rev-vdW-DF2//r2SCAN+rVV10 predicts that the removal of one surface atom as H2O(g) on otherwise bare anatase TiO₂(001) slab carrying 1.6 adsorbed HBr per nm² (1.28 nm² surface cell) (remark: not checked against measurements; a rebuilt layer, which a real surface needn't reach; an upper bound; the starting surface has a lower form) has a removal energy (at the easiest site found, with any ligands taken from the surface) of 1.47 eV.